Calculated properties

Formula, System, Theory, Remark, Result
clean (0001) facet of Ru, "bis(cyclopentadienyl)cobalt adsorbed on a full inhibitor layer of bis(dimethylamino)dimethylsilane (bound by SiMe2(NMe2)2 → SiC6H17N2* + ½ H2; 1.9 per nm²), less one molecule per cell,, lateral cell area 1.57 nm², under 10 Pa of gas", transition-state theory on r²SCAN+rVV10, not checked against measurements; with estimated vibrations, "log10 of the equilibrium fractional coverage by the intact molecule, ignoring reactions (250 °C) -0.1"
bare TiN(100) slab, "reaction [C6H6N]* + Mo(MeCp)(CO)2(NO) → [C6H6N]Mo(MeCp)(CO)(NO)* + CO (Mo(MeCp)(CO)2(NO) = dicarbonyl(methylcyclopentadienyl)(nitrosyl)molybdenum) at a full inhibitor layer of aniline (bound by aniline → C6H6N* + ½ H2; 4.5 per nm²), surface cell area 1.78 nm²", optB88-vdW//r²SCAN+rVV10, "not checked against measurements; from a constrained structure, not a true saddle", transition-state energy (relative to the separated reactants) 3.67 eV